Simulation summary

At the DFT (r2SCAN) level, Sc2Pd4ZnIn (space group R-3m) shows a mean density of states in a window of roughly ±0.4 eV centred on E_F of 0.508 states/eV per atom.